Crystal; Symmetry; Case; Method; Remark; Result
Y2O2Se; P-3m1; temperature: 300; Boltzmann equation in the hybrid HSE06; -; "average κL at 300 K (HSE06, BTE) 14.12 W m⁻¹ K⁻¹; HSE06 Boltzmann-transport lattice thermal conductivity κl along the poorest-conducting direction at 300 K 12.87 W m⁻¹ K⁻¹; max/min LTC anisotropy at 300 K (DFT-HSE06 + BTE) 1.15; phonon ⟨Γ/ω⟩ at 300 K (HSE06, BTE) 1.22 %; coherence fraction κC/κL at 300 K (HSE06, BTE) 0.95 %"
CeS; Fm-3m; -; r2SCAN; -; "shear modulus G 45 GPa; Young modulus 112 GPa"
CaCd₃O₄; #65; -; r2SCANh; without LO-TO splitting; highest-frequency Γ mode without LO–TO splitting 483 cm^-1
Nd2Zn2Ga3; Cmcm; -; anisotropic Eliashberg theory in r2SCAN; -; Tc (anisotropic Eliashberg, r2SCAN, any SOC correction included) 0.1 K
AgAlMg₂Te₄; #82; -; r2SCAN; -; average volume per atom 32.3 Å3/atom
Sc4AsS4; I4/m; -; phonons alone in r2SCAN, at 300 K; -; "r2SCAN electron mean free path at 300 K, including any spin-orbit correction 8.5 nm; electron-phonon resistivity ρe-ph at T = 300 K 36.74 micro-ohm cm"
Hg₂Se₃Zn; #44; -; HSE06; -; theoretical Eg^dir 0.51 eV
AlFeMn; #129; -; r2SCAN+DMFT at 600 K with a fixed double counting, paramagnetic, with an assumed rate for phonons; -; paramagnetic-state electrical resistivity at 600 K from dynamical mean-field theory 165 micro-ohm cm
Fe₂MnSi(331) slab; #216; -; r2SCAN; -; surface energy σ 2.01 J m⁻²
SrPd5Ge2; Immm; -; r2SCAN; -; average volume per atom 17.9 Å3/atom
Co₂Fe₇Lu₃(112̄0) slab; #166; -; r2SCAN; -; surface energy σ 2.01 J m⁻²
(NH₄)₂TiF₆ (ammonium fluorotitanate); #164; element: N, hole: whole; r2SCAN, with a whole hole; -; "position of the first maximum in the first derivative of the full-core-hole N K-edge XAS spectrum 405.0 eV; N K-edge first-peak energy with a full core hole 405.5 eV; X-ray absorption cross section at the first maximum of the nitrogen K edge in the full-core-hole approximation 7.739 Mb; N K-edge XANES main peak position with a full core hole 405.5 eV"